Calculated properties

## β-Si3N4(0001) surface bearing 6.0 NH2 and 6.0 NH per nm², with adsorbed MoF6, associative (non-dissociative) adsorption at 0.67 nm⁻²
r2SCAN+rVV10 results
remark: the gap nearly closes, so it's sensitive to the cell and method; at best metastable, as a reacted form is lower in r2SCAN+rVV10
net Bader charge on the adsorbate: -0.37 e
vacuum level shift on adsorption: 1.15 eV

## AlMe2Cl adsorbed on Si(111), with one CH3 on each top Si atom, coverage 0.87 per nm², intact
r2SCAN+rVV10 results
net Bader charge on the adsorbate: -0.01 e
vacuum level shift on adsorption: 0.35 eV

## CHF3 adsorbed at the a-Al2O3 surface with an F density of 7.2 per nm², associative (non-dissociative) adsorption at 0.90 nm⁻²
r2SCAN+rVV10 results
remark: one small patch, and a learned potential made the glass; the surface is metastable, as it has a lower form
net Bader charge on the adsorbate: 0.00 e
vacuum level shift on adsorption: -0.32 eV

## Ir(cyclo[C(CHCH3)CHCHCHCH]) adsorbed on Si-terminated IrSi(011) (axes b < a < c)
rev-vdW-DF2 results
net Bader charge on the adsorbate: -0.74 e
work function change on adsorption (one adsorbate per 1.57 nm²): -0.78 eV
highest harmonic wavenumber of the adsorbate: 3158 cm-1

## TiCl4/NH-terminated TiN(111), NH filling the next N layer, associative (non-dissociative) adsorption at 1.08 nm⁻²
r2SCAN+rVV10 results
remark: an idealized termination
net Bader charge on the adsorbate: -0.59 e
work function change on adsorption: 2.41 eV
magnitude of the adsorbate's Hirshfeld spin moment: 0.66 μB

## ZrCp(NMe2)3 adsorbed on bare Mo(110), associative (non-dissociative) adsorption at 0.89 nm⁻²
r2SCAN+rVV10 results
net Bader charge on the adsorbate: -0.54 e
work function change on adsorption: -1.67 eV

## [Al(CH3CH(CH2)CH3)3Cl] adsorbed on the IrAl(110) slab with both Al and Ir in its terminating layer
rev-vdW-DF2 results
remark: a bond is so stretched that an adsorbate may be little more than its pieces
net Bader charge on the adsorbate: -0.29 e
work function change on adsorption (one adsorbate per 1.79 nm²): -0.55 eV
highest harmonic wavenumber of the adsorbate: 3012 cm-1

## H2 adsorbed on Cl-precovered Ru(0001) with 6.9 Cl atoms per nm², cell cross-section 1.02 nm^2
rev-vdW-DF2 results
net Bader charge on the adsorbate: 0.00 e
work function change on adsorption: -0.01 eV
highest harmonic wavenumber of the adsorbate: 4285 cm-1

## CoCp(CO)2 adsorbed on hydroxylated monoclinic HfO2(-111), with 2.3 terminal OH and 2.3 bridging OH per nm², coverage 0.76 per nm², intact
r2SCAN+rVV10 results
remark: a bond of the surface opens
net Bader charge on the adsorbate: -0.12 e
vacuum level shift on adsorption: -0.47 eV

## RhF adsorbed on Rh(111) precovered with 6.0 N per nm², 1.01 nm² cell
rev-vdW-DF2 results
remark: the layer has a lower arrangement that the search missed
net Bader charge on the adsorbate: 0.39 e
work function change on adsorption: 0.55 eV
highest harmonic wavenumber of the adsorbate: 580 cm-1

## SiH2I adsorbed on Si-terminated ZrSi2(021) (axes c < a < b)
rev-vdW-DF2 results
net Bader charge on the adsorbate: -0.28 e
work function change on adsorption (one adsorbate per 0.92 nm²): -0.11 eV
highest harmonic wavenumber of the adsorbate: 2157 cm-1

## CH2CN adsorbed on Co/Si-terminated CoSi(100)
rev-vdW-DF2 results
net Bader charge on the adsorbate: -0.45 e
work function change on adsorption (one adsorbate per 1.17 nm²): -0.09 eV
highest harmonic wavenumber of the adsorbate: 3025 cm-1

## atomic S on bare m-ZrO2 (-111), adsorbate surface density 0.75 × 10¹⁸ m⁻²
r2SCAN+rVV10 results
net Bader charge on the adsorbate: -0.11 e
vacuum level shift on adsorption: 0.09 eV
magnitude of the adsorbate's Hirshfeld spin moment: 0.00 μB

## Ru(EtCp)2 adsorbed on Co(0001), with a full layer of H in fcc hollows, coverage 1.19 per nm², intact
r2SCAN+rVV10 results
remark: a dense layer's value rather than a lone molecule's
net Bader charge on the adsorbate: 0.03 e
work function change on adsorption: -0.43 eV
magnitude of the adsorbate's Hirshfeld spin moment: 0.01 μB

## Mo(C6H6)/β-Mo2N(001) (mixed Mo/N termination)
rev-vdW-DF2 results
net Bader charge on the adsorbate: 0.05 e
work function change on adsorption (one adsorbate per 1.08 nm²): -0.32 eV
highest harmonic wavenumber of the adsorbate: 3119 cm-1

## SiBr2I on Si-terminated tetragonal WSi2(112)
rev-vdW-DF2 results
net Bader charge on the adsorbate: -0.28 e
work function change on adsorption (one adsorbate per 1.24 nm²): 0.31 eV
highest harmonic wavenumber of the adsorbate: 426 cm-1